First-principles data

optB88-vdW//r²SCAN+rVV10 predicts that bis(ethylcyclopentadienyl)ruthenium adsorbed on a full inhibitor layer of octylphosphonic acid (bound by OctPO3H2 + OH* → PC8H18O3* + H2O; 0.7 per nm²) on SiOCH, modeled as methylated amorphous SiO$_2$ with 2.8 Si-CH$_3$ and 1.4 OH per nm² (1.45 nm² cell) (remark: not checked against measurements; one patch of a glass that a learned potential made; the slab may have a lower form) has a molecular adsorption energy (negative if bound) of -1.20 eV. optB88-vdW//r²SCAN+rVV10 predicts that H2O adsorbed on a full inhibitor layer of hexamethyldisilazane (bound by SiMe3(NHSiMe3) → Si2C6H18N* + ½ H2; 1.9 per nm²) on bare ruthenium(0001) (1.57 nm² cell) (remark: r2SCAN+rVV10 missed its lab check on layers' densities and losses) has a molecular adsorption energy (negative if bound) of -0.49 eV.